DFT results

crystal  case  method  remark  result
amorphous SiO2 surface with an OH density of 4.1 nm⁻²  reaction O-H* + (O)2SiH(NMe2)* → (O)3SiH* + HNMe2 (later ligand exchange; following O-H* + SiH(NMe2)3 → O-SiH(NMe2)2* + HNMe2 and then O-H* + O-SiH(NMe2)2* → (O)2SiH(NMe2)* + HNMe2; the grafted Si is bonded to two O of the surface), slab model with a 1.45 nm² lateral cell  RPBE//r2SCAN+rVV10  r2SCAN+rVV10 missed its lab check on barriers; may be largely strain; one patch of a glass that a learned potential made  barrier height 0.80 eV; reverse activation barrier measured from the adsorbed final state 0.32 eV; overall kinetic barrier for reaction and desorption (largest cumulative climb between any state and a later one) 1.42 eV
H-terminated Si(111) with one H per top-layer Si atom  etch step (*Si)GeH(OH)2 + HF(g) → *SiH + GeHF(OH)2(g) (HF breaking the last Ge-Si back bond), periodic surface cell, 1.15 nm² in area  ωB97M-V//r2SCAN+rVV10 with a CCSD(T) cluster correction  r2SCAN+rVV10 missed its lab check on barriers  reaction barrier with respect to the adsorbed reactant 2.22 eV; energy of the TS referenced to the separated reactants 1.76 eV; reverse reaction barrier with the products still adsorbed 2.23 eV